Calculated properties

When GaPt2Sb in P-6m2, no. 187 is calculated with r2SCAN, the stiffness coefficient c11 is 193 GPa, the stiffness coefficient c12 is 141 GPa, the stiffness coefficient c13 is 94.1 GPa, the stiffness coefficient c33 is 337 GPa and the stiffness coefficient c44 is 51.3 GPa.

We ran r2SCAN+rVV10 on C20H30N2O6P2 in P-1, no. 2 and found that its stiffness coefficient c44 is 9.1 GPa, its stiffness coefficient c55 is 11.1 GPa, its stiffness coefficient c66 is 4.0 GPa, its stiffness coefficient c14 is 3.1 GPa, its stiffness coefficient c15 is -1.1 GPa and its stiffness coefficient c16 is -1.7 GPa.